* As1 Au3 Cs3 Sb1 [R3m]: DD-r2SCANH with spin-orbit coupling computed VBM–CBM gap 1.96 eV
* Ce1 Cr1 O6 Os1 [P312]: r2SCANh computed VBM–CBM gap 1.88 eV
* Al1 La5 Mg4 [P4/m]: r²SCAN computed VBM–CBM gap 0.00 eV
* As2 Li2 Pd1 [P21/c]: r²SCAN computed VBM–CBM gap 0.25 eV
* Cl1 Dy1 S1 [R-3m]: GGA-PBE (remark: 4f levels left out) computed VBM–CBM gap 3.34 eV
* Hg1 Li4 S3 [C2/m]: HSE06 computed VBM–CBM gap 3.78 eV
* full-Heusler Co2ZrGa: GGA-PBE computed VBM–CBM gap 0.00 eV
* Br1 Cs3 [Pm-3m], no spin: r2SCAN+rVV10 computed VBM–CBM gap 0.00 eV
* Br6 Cr1 Li1 Mn1 [R3]: r²SCAN computed VBM–CBM gap 1.54 eV
* Be4OF6 [P63mc], start: r²SCAN: GW (G₀W₀@r2SCAN) computed VBM–CBM gap 13.47 eV
* γ-K2CO3: r2SCANh computed VBM–CBM gap 5.46 eV
* Cu1 Hf1 O1 Sb1 [P4/nmm]: HSE06 computed VBM–CBM gap 0.22 eV
* Ag2 As1 Cl5 [P-1]: r²SCAN computed VBM–CBM gap 2.04 eV
* KBiF6 [P-31c]: LDA computed VBM–CBM gap 3.31 eV
* UNi2H6 [P6/mmm], no spin: r²SCAN computed VBM–CBM gap 0.00 eV
* CsNi2Te2 [I4/mmm]: GGA-PBE computed VBM–CBM gap 0.00 eV